1. MgZrRh [P4/nmm]: DFT (r2SCAN) ω_p 3.59 eV, root-mean-square Fermi velocity 4.29 ×10⁵ m/s, ρ_0λ product 17.4 ×10⁻¹⁶ Ω m², smallest intraband plasma frequency 2.91 eV, ħω_p (max) 3.88 eV, best-axis ρλ 15.4 ×10⁻¹⁶ Ω m²